First-principles data

quartz-type AsBO4, (10-11) surface, outermost layer a half-occupied layer of B, subsurface BO by r2SCAN => mean surface energy 0.93 J/m², filled surface states above valence top 1.39 eV, empty surface states below conduction bottom 0.26 eV, mean tensile surface stress averaged over directions 0.1 N/m
ThCr2Si2-type Co2PuSi2, (001) surface, outermost layer Pu, subsurface Si and, on the other side, outermost layer Si, subsurface 2 Co by r2SCAN => mean surface energy 1.82 J/m², mean tensile surface stress averaged over directions -0.4 N/m
TiNiCuIn intermetallic (F-43m, No. 216), (111) surface, outermost layer In, subsurface Ni and, on the other side, outermost layer Cu, subsurface Ti by r2SCAN => mean surface energy 1.84 J/m², mean tensile surface stress averaged over directions 2.7 N/m
yttrium cobalt boride (Y2CoB10) (Pbam, No. 55), (010) surface, outermost layer B, subsurface Co and, on the other side, outermost layer 2 B, subsurface Y by r2SCAN => mean surface energy 2.61 J/m², mean tensile surface stress averaged over directions 1.0 N/m